Simulation summary

| Crystal | System | Method | Remark | Voronoi atomic spin population ρ [electrons] |
|---|---|---|---|---|
| monoclinic hafnium dioxide | Al_Hf-W_Hf pair, charge 0, spin 1/2, about C1 symmetry, nucleus: W with 7 O at 1.93 to 2.20 Å, part of the defect and with the most spin | PBEsol on HSE06 geometries | - | 0.669 |
| 4H-carborundum | B_Si-F_i pair, 4H polytype, charge -1, spin 1/2, on the quasi-cubic site of Si, about C1 symmetry, nucleus: Si with 4 C at 1.83 to 1.89 Å, 4.29 Å from the atom with the most spin | PBEsol on HSE06 geometries | this charge is never the stable one | 0.016 |